Computed values

At the an optimally tuned hybrid (PBE-based) level, rutile GeO₂ shows an optimally tuned αSR of 26.7 % and a spread of the Wannier function used for tuning of 0.78 Å².

At the an optimally tuned hybrid (PBE-based) level, SrCu₂GeSe₄ (#40) shows an optimally tuned αSR of 32.5 % and a spread of the Wannier function used for tuning of 2.44 Å².

According to an optimally tuned hybrid (PBE-based), BiSbS₃ (#62) has an optimally tuned αSR of 20.3 % and a spread of the Wannier function used for tuning of 2.77 Å².

At the an optimally tuned hybrid (PBE-based) level, CsAlTe₂ (#140) shows an optimally tuned αSR of 38.9 % and a spread of the Wannier function used for tuning of 3.36 Å².

According to an optimally tuned hybrid (PBE-based), alpha-NaFeO2-type SrHfN2 (R-3m) has an optimally tuned αSR of 15.9 % and a spread of the Wannier function used for tuning of 2.07 Å².

At the an optimally tuned hybrid (PBE-based) level, AuSeO₃ (#2) shows an optimally tuned αSR of 40.2 % and a spread of the Wannier function used for tuning of 1.02 Å².

At the an optimally tuned hybrid (PBE-based) level, Rb₂AgNbSe₄ (#70) shows an optimally tuned αSR of 30.0 % and a spread of the Wannier function used for tuning of 2.64 Å².

At the an optimally tuned hybrid (PBE-based) level, Bi₆MoO₁₂ (#148) shows an optimally tuned αSR of 19.0 % and a spread of the Wannier function used for tuning of 1.41 Å².